Ca2NH (space group Fd-3m) / r2SCAN / mean atoms-in-molecules (AIM) charge on Ca: 1.41 e / mean atoms-in-molecules (AIM) charge on N: -2.01 e / mean atoms-in-molecules (AIM) charge on H: -0.81 e